First-principles data

r2SCAN on HSE06 geometries run on wurtzite GaN in P63mc, Mn on Ga's site next to interstitial F, charge 0, spin 3/2, about Cs symmetry, nucleus: Ga with 4 N at 1.93 to 1.94 Å, 3.26 Å from the atom with the most spin, mean of 2 alike finished: ⁶⁹Ga quadrupole coupling constant = 4.24 MHz, spin density integrated over the atom's Voronoi cell = 0.010 electrons
DD-PBE0 on HSE06 geometries run on monoclinic gallium oxide, point defect Re_Ga, charge +2, spin 1, on the Ga site with 6 O at a mean 2.00 Å, about C1 symmetry, nucleus: Ga with 4 O at 1.81 to 1.90 Å, 3.42 Å from the atom with the most spin finished: ⁶⁹Ga quadrupole coupling constant = 31.0 MHz, spin density integrated over the atom's Voronoi cell = 0.005 electrons